formula  system  functional  remark  E_pot relative to the resting slab plus the isolated projectile [eV]
rearranged form of amorphous Si3N4 with NH2 and NH  one impact of a neutral 25 eV Ne atom, incident along the normal, on a line that passes 1.12 Å from N 4.2 Å below the top and 0.41 Å from Si 5.2 Å below the top, slab at 0 K, at the moment of the greatest force on the projectile  PBEsol on r2SCAN geometries  not checked against measurements; one trajectory, not a mean; a learned potential made the glass  9.78